{"compound": "rhombohedral copper gold bromide CuAuBr2", "space_group": "R-3m, rhombohedral", "method": "PET-OMat-S (machine-learned potential)", "lowest optical phonon at the zone centre (negative if imaginary) [cm⁻¹]": -54.33}
{"compound": "trigonal SnPb2Si3Ge6", "space_group": "P31m, trigonal", "system": "-2.4% equibiaxial strain in (0001)", "method": "DFT (PBEsol)", "lowest optical phonon at the zone centre (negative if imaginary) [cm⁻¹]": 33.87}